First-principles data

According to r2SCAN, an O atom (bonded to 2 In and 1 Zn at 1.93 to 2.14 Å) in amorphous indium-zinc oxide (1:3 In:Zn) (quenched sample no. 2, free of defects) (remark: such values missed their lab check; a learned potential made the glass) has a nuclear quadrupole coupling constant C_Q of ¹⁷O of 4.67 MHz and a quadrupole asymmetry parameter η of 0.26.

At the r2SCAN level, an O atom (bonded to 2 In and 1 Ga at 1.82 to 2.20 Å) in amorphous InGaZnO4 (defect-free, quenched sample 2) (remark: such values missed their lab check; a learned potential made the glass) shows a nuclear quadrupole coupling constant C_Q of ¹⁷O of 4.58 MHz and a quadrupole asymmetry parameter η of 0.87.

According to HSE06 on r²SCAN geometries, an O atom (bonded to 2 Ga and 1 Zn; 3.47 Å from the defect) at an O vacancy holding two H (charge +2; as one H on metal and a hydroxyl; the missing O was bonded to 2 Ga and 1 Zn; nearest metals Ga at 1.7 Å, Zn at 1.9 Å, Ga at 2.5 Å, Ga at 3.1 Å and In at 3.5 Å) in amorphous In-Ga-Zn oxide (In:Ga:Zn = 1:3:2) (remark: such values missed their lab check; a learned potential made the glass) has a nuclear quadrupole coupling constant C_Q of ¹⁷O of 6.14 MHz.

At the r2SCAN level, an O atom (bonded to 3 In and 1 Zn; to 2 In and 1 Zn without the defect; 3.03 Å from the defect) at an O vacancy (charge +2; the missing O was bonded to 3 In and 1 Zn; nearest metals In at 2.4 Å, In at 2.6 Å, Zn at 2.6 Å, In at 2.7 Å and In at 3.3 Å) in amorphous In-Ga-Zn oxide (In:Ga:Zn = 4:1:1) (remark: such values missed their lab check; a learned potential made the glass) shows a nuclear quadrupole coupling constant C_Q of ¹⁷O of -1.86 MHz and a quadrupole asymmetry parameter η of 0.22.

At the r2SCAN level, an O atom (neighbours Zn at 1.88 Å (which has 3 O), Zn at 2.09 Å (4 O), In at 2.13 Å (5 O), In at 2.26 Å (6 O); 2.23 Å from the defect) at an O vacancy (charge +2; the missing O was bonded to 1 Ga and 2 Zn; nearest metals Zn at 1.9 Å, Zn at 2.1 Å, Ga at 2.6 Å, Ga at 3.1 Å and Zn at 3.2 Å) in amorphous 1:1:2 indium-gallium-zinc oxide (remark: such values missed their lab check; a learned potential made the glass) shows a nuclear quadrupole coupling constant C_Q of ¹⁷O of -2.15 MHz and a quadrupole asymmetry parameter η of 0.68.

At the LAK on r²SCAN geometries level, an O atom (bonded to 3 In and 1 Zn; 2.79 Å from the defect) at interstitial H (charge -1; as H on metal; nearest metals In at 1.9 Å, In at 1.9 Å, In at 2.4 Å, Zn at 2.7 Å and In at 3.0 Å) in amorphous In-Ga-Zn oxide (In:Ga:Zn = 10:1:1) (remark: such values missed their lab check; a learned potential made the glass; usually not the lowest form at this charge) shows a nuclear quadrupole coupling constant C_Q of ¹⁷O of 1.53 MHz.

At the r2SCAN level, an O atom (bonded to 2 In and 2 Zn; 3.10 Å from the defect) at interstitial H (charge -1; as a hydroxyl; nearest metals Zn at 2.1 Å, In at 2.5 Å, In at 2.5 Å, In at 2.6 Å and In at 3.2 Å) in amorphous indium-zinc oxide (5:1 In:Zn) (remark: such values missed their lab check; a learned potential made the glass; it may ionize in a larger cell; metals trap two of the electrons, and in HSE06 such forms are almost never as stable as charge +1) shows a nuclear quadrupole coupling constant C_Q of ¹⁷O of -2.35 MHz and a quadrupole asymmetry parameter η of 0.87.

According to r²SCAN with semicore states, an O atom (bonded to 1 Ga and 2 Zn at 1.85 to 1.97 Å) in amorphous gallium-zinc oxide (1:5 Ga:Zn) (quenched sample no. 2, free of defects) (remark: such values missed their lab check; a learned potential made the glass) has a nuclear quadrupole coupling constant C_Q of ¹⁷O of 6.02 MHz.

At the r2SCAN level, an O atom (bonded to 2 In and 1 Ga; 3.74 Å from the defect) at interstitial H (charge -1; as H on metal; nearest metals Ga at 1.8 Å, In at 2.0 Å, Zn at 2.5 Å, In at 3.1 Å and Ga at 3.2 Å) in amorphous 2:1:1 indium-gallium-zinc oxide (remark: such values missed their lab check; a learned potential made the glass; usually not the lowest form at this charge) shows a nuclear quadrupole coupling constant C_Q of ¹⁷O of 4.32 MHz and a quadrupole asymmetry parameter η of 0.49.

According to HSE06 on r²SCAN geometries, an O atom (bonded to 3 Ga; 3.14 Å from the defect) at interstitial H (charge -1; as H on metal; nearest metals Ga at 1.5 Å, Ga at 2.5 Å, In at 2.5 Å, Ga at 3.0 Å and Ga at 3.2 Å) in amorphous indium-gallium oxide (1:5 In:Ga) (remark: such values missed their lab check; a learned potential made the glass; usually not the lowest form at this charge; includes a lasting rearrangement of the glass) has a nuclear quadrupole coupling constant C_Q of ¹⁷O of 4.72 MHz.

At the r2SCAN level, an O atom (bonded to 1 In, 1 Ga and 2 Zn at 1.84 to 2.41 Å) in amorphous In-Ga-Zn oxide (In:Ga:Zn = 4:2:3) (defect-free, quenched sample 1) (remark: such values missed their lab check; a learned potential made the glass; the sign means little, as η is near 1) shows a nuclear quadrupole coupling constant C_Q of ¹⁷O of -2.95 MHz and a quadrupole asymmetry parameter η of 0.91.

According to r²SCAN with semicore states, an O atom (bonded to 1 Ga and 2 Zn at 1.80 to 1.99 Å) in amorphous In-Ga-Zn oxide (In:Ga:Zn = 1:3:6) (defect-free, quenched sample 2) (remark: such values missed their lab check; a learned potential made the glass) has a nuclear quadrupole coupling constant C_Q of ¹⁷O of 5.57 MHz.